According to DFT (r2SCAN), Tl3SbS3 (R3m) (ε_[11-20] = +0.75%, uniaxial) has a min. optical phonon freq. at Γ (imag. as negative) of 29.81 cm^-1, a direction-averaged optical dielectric constant of 8.261 and a directionally averaged long-wavelength refractive index of 2.874.